Calculated properties

formula; space group; case; functional; result
GeIn2O7Si; Cm, no. 8; (001)-plane biaxial strain: +3.6%; DFT (PBEsol); "E_strain 15.49 meV/atom; average in-plane stress (σxx + σyy)/2 (tensile > 0) 5.774 GPa"
ordered Ga0.5Al1.5O3; Cm, no. 8; (001)-plane biaxial strain: +1.5%; PET-MAD-S 1.6 (machine-learned potential); "E_strain 5.358 meV/atom; average in-plane stress (σxx + σyy)/2 (tensile > 0) 5.808 GPa"
ordered Ge0.25Si0.75O2; Pmmm, no. 47; (001)-plane biaxial strain: +0.8%; PET-OMAD-S+D3(BJ) (machine-learned potential); "E_strain 2.455 meV/atom; average in-plane stress (σxx + σyy)/2 (tensile > 0) 6.051 GPa"
alpha-SiZr; Pnma, no. 62; +3% equibiaxial strain in (001), other strain components zero; PET-OMat-S (machine-learned potential); "E_strain 29.43 meV/atom; average in-plane stress (σxx + σyy)/2 (tensile > 0) 8.333 GPa"
AsCaIMg; Pmm2, no. 25; (001)-plane biaxial strain: +0.5%; MACE-MPA-0 (machine-learned potential); "E_strain 0.184 meV/atom; average in-plane stress (σxx + σyy)/2 (tensile > 0) 0.159 GPa"
Ge2O8SiSn; Imm2, no. 44; (100)-plane biaxial strain: -1.5%; rigid-ion Morse (force field); "E_strain 6.728 meV/atom; average in-plane stress (σxx + σyy)/2 (tensile > 0) -7.668 GPa"
elpasolite AlF6K2Na; -; (111)-plane biaxial strain: -2%; r2SCAN meta-GGA; "E_strain 3.621 meV/atom; average in-plane stress (σxx + σyy)/2 (tensile > 0) -2.261 GPa"
FePt2Ni9; Cmmm; +4.5% biaxial strain in the (001) plane, other dimensions held; SevenNet-0 (machine-learned potential); "E_strain 58.05 meV/atom; average in-plane stress (σxx + σyy)/2 (tensile > 0) 15.63 GPa"
AlGaIn4P6; Pm, no. 6; +1.5% uniaxial strain parallel to [100]; DFT (PBE); "E_strain 1.604 meV/atom; uniaxial normal stress (compression negative) 1.425 GPa"
BiSbSe3; -; two-dimensional crystal, strained -1.2% along both in-plane axes; SevenNet-l3i5+D3(BJ) (machine-learned potential); "E_strain 1.776 meV/atom; average in-plane stress (tensile positive) -0.842 N/m"
hexagonal-diamond Ge; P63/mmc; +0.5% uniaxial strain along [11-20]; DFT (PBEsol); "E_strain 0.198 meV/atom; uniaxial normal stress (compression negative) 0.629 GPa"
beta-Ga2O3; -; +2% uniaxial strain parallel to [010]; GFN1-xTB (tight binding); "E_strain 1.970 meV/atom; uniaxial normal stress (compression negative) 2.823 GPa"
AlGa5P6; P3m1, no. 156; (0001)-plane biaxial strain: +1%; GFN1-xTB (tight binding); "E_strain 2.136 meV/atom; average in-plane stress (σxx + σyy)/2 (tensile > 0) 1.495 GPa"
PtSSe3Zr; -; two-dimensional crystal, strained +1.5% along both in-plane axes; DFT (PBEsol); "E_strain 4.280 meV/atom; average in-plane stress (tensile positive) 1.242 N/m"
rock-salt InN; Fm-3m; -0.75% uniaxial strain along [001]; GFN1-xTB (tight binding); "E_strain 0.660 meV/atom; uniaxial normal stress (compression negative) -2.135 GPa"
ordered AlAs0.75Sb0.25; Pmm2, no. 25; (100)-plane biaxial strain: -1.6%; DFT (PBEsol); "E_strain 5.387 meV/atom; average in-plane stress (σxx + σyy)/2 (tensile > 0) -2.218 GPa"